DFT results

r2SCAN predicts that Sr2Bi2Ni3O12 in P312 has a mean atomic volume of 14.2 Å³ per atom. r²SCAN+rVV10 gives PbSc2O4 in Cmcm a density of 6.67 g cm⁻³, a ΔE vs. competing phases of 106 meV per atom and a cohesive energy per atom of 6.33 eV atom⁻¹. HSE06 with spin-orbit coupling gives BaPbSiO3(SeO3) in P1 a Rashba spin-orbit coupling parameter at the bottom of the conduction band in HSE06 of 0.23 eV Å, a fraction of the CBM spin texture along a single axis (HSE06) of 79 %, an overall uniaxial spin fraction at the conduction band minimum in HSE06 of 79 %, a valley splitting at the valence band maximum (HSE06) of 0.000 meV and an E_g^dir − E_g (HSE06+SOC) of 0.28 eV. r²SCAN+rVV10 predicts that TlAuTe in Pmma has a formation energy per atom of -0.21 eV atom⁻¹.